Calculated properties

[DFT-LDA] strontium orthostannate (Sr2SnO4) (space group #64), (110) surface plane, 13.0 Å film: ionization energy = 5.57 eV
[r2SCAN+D3(BJ)-ATM+SOC] CdSe (space group Fm-3m), I substituting for Se, 1 in 16 (remark: doubtful: it includes the strain energy of another functional's geometry): substitution energy = 0.12 eV